crystal & system & method & remark & quadrupole coupling C_Q of ⁶⁷Zn [MHz] \\
\hline
amorphous InGaZnO4 (cooled at 270 K/ps) & Zn atom (bonded to 4 O; 3.91 Å from the defect) at an O vacancy holding two H (charge 0; as two H on metals; the missing O was bonded to 2 In, 1 Ga and 1 Zn; nearest metals Ga at 1.8 Å, In at 2.2 Å, In at 2.3 Å, Zn at 2.3 Å and In at 3.6 Å) & HSE06 on r2SCAN geometries & such values missed their lab check; a learned potential made the glass & 27.9 \\